DFT results

| Compound | System | Functional | Remark | Result |
|---|---|---|---|---|
| Zn$_2$SnO$_4$ (P$_{4122}$) doped to 3.1×10²¹ cm⁻³ with W on the Zn sublattice (12.5% of sites) | r2SCAN cell dimensions of the dopant-free crystal, periodic neutral dopants on 6-coordinate sites with O ligands, local point group 2, spin-orbit effects excluded | HSE06 on r2SCAN geometries | not checked against measurements | dopant-induced CB edge shift (host-core reference) -0.314 eV; unfolded weight at the conduction band edge E$_c$ 50 %; W contribution to the conduction band minimum 22 % |
| Fd-3m diamond doped to a level of 5.5×10²¹/cm³ by replacing 3.12% of its C with Ga | neutral dopants in a periodic supercell, undoped r2SCAN lattice parameters, without SOC | TASK on r2SCAN geometries | not checked against measurements; its carriers are neither clearly free nor bound | dopant-induced CB edge shift (host-core reference) 0.255 eV; unfolded weight at the conduction band edge E$_c$ 86 %; Ga contribution to the conduction band minimum 5.5 % |